bare monoclinic ZrO2(-111), ordered monolayer of the carboxylic acid C13H23F3O2 (R-COOH → RCOO* + H*, R = 12,12,12-trifluorododecyl, H* on a surface anion), 2.25 molecules per nm², 1 per cell by rev-vdW-DF2 (remark: this kind of calculation missed its lab check) => height of the monolayer's topmost atom above that of the uncoated surface, excluding hydrogen atoms 8.9 Å
bare rutile GeO2(110), ordered monolayer of the carboxylic acid C5H10O2 (R-COOH → RCOO* + H*, R = butyl, H* on a surface anion), 4.2 molecules per nm², 3 per cell by rev-vdW-DF2 (remark: this kind of calculation missed its lab check; sensitive to the slab's thickness; protons moved, so the layer isn't quite the equation's product) => height of the monolayer's topmost atom above that of the uncoated surface, excluding hydrogen atoms 4.8 Å
clean Pt(111), ordered monolayer of the phosphonic acid C6H2F5O3P (R-PO(OH)2 → RPO3H* + ½ H2, R = pentafluorophenyl), 4.28 molecules per square nanometre, with 2 in the computational cell by rev-vdW-DF2 (remark: this kind of calculation missed its lab check) => height of the monolayer's topmost atom above that of the uncoated surface, excluding hydrogen atoms 8.5 Å
clean Rh(111), ordered monolayer of the thiol C2H6S (R-SH → RS* + ½ H2, R = ethyl), 5.36 molecules per square nanometre, with 1 in the computational cell by rev-vdW-DF2 (remark: this kind of calculation missed its lab check) => height of the monolayer's topmost atom above that of the uncoated surface, excluding hydrogen atoms 4.6 Å
bare NiAl(110), ordered monolayer of the sulfonic acid C18H38O3S (R-SO3H → RSO3* + ½ H2, R = octadecyl), 4.33 molecules per nm², 1 per cell by rev-vdW-DF2 (remark: this kind of calculation missed its lab check) => height of the monolayer's topmost atom above that of the uncoated surface, excluding hydrogen atoms 21.5 Å
clean Cu(110), ordered monolayer of the amine C4H11N (R-NH2 → RNH2*, R = butyl), 3.72 molecules per square nanometre, with 1 in the computational cell by rev-vdW-DF2 (remark: this kind of calculation missed its lab check) => height of the monolayer's topmost atom above that of the uncoated surface, excluding hydrogen atoms 5.1 Å
bare Ni(111), ordered monolayer of the phosphonic acid C11H26NO3P (R-PO(OH)2 → RPO3H* + ½ H2, R = 11-aminoundecyl), 3.85 molecules per nm², 1 per cell by rev-vdW-DF2 (remark: this kind of calculation missed its lab check) => height of the monolayer's topmost atom above that of the uncoated surface, excluding hydrogen atoms 13.1 Å
pristine (110) surface of rutile SnO2, ordered monolayer of the thiol C7H8S (R-SH → RS* + H*, R = benzyl, H* on a surface anion), 3.11 molecules per square nanometre, with 2 in the computational cell by rev-vdW-DF2 (remark: this kind of calculation missed its lab check; sensitive to the slab's thickness) => height of the monolayer's topmost atom above that of the uncoated surface, excluding hydrogen atoms 4.8 Å